Calculated properties

TaNiAs (210) surface (space group Pnma, no. 62) | RPBE | DFT-RPBE adsorption energy E_ads of C: 1.95 eV | DFT-RPBE adsorption energy E_ads of O: -0.94 eV | difference in energy of adsorption (C minus O) at the GGA-RPBE level: 2.89 eV
ZrTaC2 (10-14) surface (space group R-3m, no. 166) | RPBE | DFT-RPBE adsorption energy E_ads of C: 3.18 eV
Ni2SbTe2 (100) surface (space group Amm2, no. 38) | RPBE | DFT-RPBE adsorption energy E_ads of C: 4.48 eV | CH3 adsorption energy (RPBE): 0.95 eV | E_ads(C) − E_ads(CH3) (RPBE): 3.53 eV
EuNi2Ga3 (space group Cmcm), (100) surface | RPBE | DFT-RPBE adsorption energy E_ads of C: 2.52 eV
Sc2Ni2SnSb (001) surface (space group P-4m2, no. 115) | RPBE | DFT-RPBE adsorption energy E_ads of C: 3.08 eV
GdZrSb (001) surface (space group I4/mmm, no. 139) | RPBE | DFT-RPBE adsorption energy E_ads of C: 3.43 eV
iron distannide (110) surface (space group I4/mcm, no. 140) | RPBE | DFT-RPBE adsorption energy E_ads of C: 2.47 eV | DFT-RPBE adsorption energy E_ads of O: -0.04 eV | difference in energy of adsorption (C minus O) at the GGA-RPBE level: 2.51 eV
Pd6Si2P (11-21) surface (space group P-6, no. 174) | RPBE | DFT-RPBE adsorption energy E_ads of C: 3.13 eV | CH3 adsorption energy (RPBE): 0.61 eV | E_ads(C) − E_ads(CH3) (RPBE): 2.53 eV
NiRhSb2Te2 (space group P21), (100) surface | RPBE | DFT-RPBE adsorption energy E_ads of C: 4.18 eV
PdAuZnGa (space group P4/nmm), (100) surface | RPBE | DFT-RPBE adsorption energy E_ads of C: 3.68 eV
Pt2InSn2 (0001) surface (space group P63/mmc, no. 194) | RPBE | DFT-RPBE adsorption energy E_ads of C: 4.58 eV | CH3 adsorption energy (RPBE): 0.96 eV | E_ads(C) − E_ads(CH3) (RPBE): 3.62 eV
MgCoGe (space group P4/nmm), (001) surface | RPBE | DFT-RPBE adsorption energy E_ads of C: 3.47 eV | CH3 adsorption energy (RPBE): 0.77 eV | E_ads(C) − E_ads(CH3) (RPBE): 2.70 eV
Co3P4 (101) surface (space group C2/m, no. 12) | RPBE | DFT-RPBE adsorption energy E_ads of C: 2.38 eV | CH3 adsorption energy (RPBE): 0.13 eV | E_ads(C) − E_ads(CH3) (RPBE): 2.25 eV